Simulation summary

1. monoclinic Nb2Ra5O10 (C2, no. 5), O self-interstitial: DFT (r2SCAN) volume occupied by a single inserted O atom 0.9 Å3, total magnetic moment of the cell with one extra O atom relative to the pristine cell 2 μB